Simulation summary

## 3C-SiC (F-43m)
r2SCAN results
calculated lowest direct bandgap: 5.061 eV
experiment: smallest direct gap = 6.0 eV (3C, 298 K)

## C15 TiCo2 (No. 227)
PBEsol results
remark: without LO-TO splitting
highest optical phonon frequency at Γ: 393 cm⁻¹

## Na2CaOF2 (No. 123), -1% biaxial strain in the (001) plane
PBEsol results
out-of-plane strain normal to (001): 0.349 %

## TiCo (No. 221)
r2SCAN results
volume: 13.3 Å³ per atom

## ordered MoS1.5Se0.5 (No. 156), +3% biaxial strain in the (0001) plane, other dimensions held
GFN1-xTB (tight binding) results
remark: doubtful: it relaxed to a cell whose proportions differ from the given one's by over 8%
m_h* (harmonic average over directions): 1.278 m0
ΔE vs. the undeformed cell: 17.85 meV/atom
average in-plane stress (σ_xx + σ_yy)/2 (tensile > 0): 4.888 GPa

## fcc silver, +3% uniaxial strain along [110]
PBE results
density of states within about 0.2 eV of the Fermi energy: 0.265 states/eV per atom
⟨v_F⟩: 14.18 10⁵ m/s

## MnFePBr, freestanding sheet
LDA (VWN) results
calculated VBM–CBM gap: 0.00 eV

## WNbSi2 (R-3m)
PET-OMat-S (machine-learned potential) results
G_H: 63.50 GPa
Young's modulus E in the Hill approximation: 168.3 GPa
c11: 248.2 GPa
c12: 103.2 GPa
c13: 139.2 GPa
c33: 188.5 GPa

## Zn4InScO7 (No. 194), on the lattice of Zn4InGaO7
HSE06 results
calculated lowest direct bandgap: 2.998 eV

## MoNbTi2O8 (C2/m), at 2 GPa
optB88-vdW results
density of states within about 0.4 eV of the Fermi energy: 0.417 states/eV per atom
spin polarisation in the vicinity of the Fermi level: 23.89 %
maximum spin magnetic moment on a single atom: 1.282 μB

## HfTiSe2Te2, sheet, on the lattice of HfZrSe2Te2
AM05 results
remark: doubtful
density of states within about 0.2 eV of the Fermi energy: 0.244 states/eV per atom

## ordered Ge0.5Si0.5O2 (No. 4)
r²SCAN+D3(BJ) results
conduction-band effective mass: 0.55 m0